First-principles data

When Ti₂ZnSn [P4/mmm] is calculated with PBEsol, the formation energy is -0.34 eV/atom.
When alpha-VIr (+2.4% axial strain along [010] at fixed cross-section) is calculated with PBEsol, the lowest optical phonon at the zone centre (negative if imaginary) is 116.0 cm⁻¹.